With r²SCAN+rVV10, we obtain for NiAl2S4 (#164) a spin-spiral stabilization energy relative to the most stable collinear configuration of 1.5 meV per magnetic atom, a twist rate of the spin spiral of 246 ° per nm, a real-space periodicity of the spiral magnetic order of 15 angstrom and a spin-spiral turn angle between the closest neighbors that turn, measured from collinear alignment of 89 degrees.
Calculations on copper(II) chromate (CuCrO4) (#63) with r²SCAN+U yield a spin-spiral stabilization energy relative to the most stable collinear configuration of 0.0 meV per magnetic atom, a twist rate of the spin spiral of 0 ° per nm and a spin-spiral turn angle between the closest neighbors that turn, measured from collinear alignment of 0.00 degrees.